Compound  Space group  Case  Method  Voronoi atomic spin population ρ [electrons]
diamond cubic Si  Fd-3m  C on Si's site next to Sb on Si's site, charge 0, spin 1/2, about C3v symmetry, nucleus: Si with 4 Si at 2.36 Å, 8.08 Å from the atom with the most spin, mean of 3 alike  r2SCAN on HSE06 geometries  0.015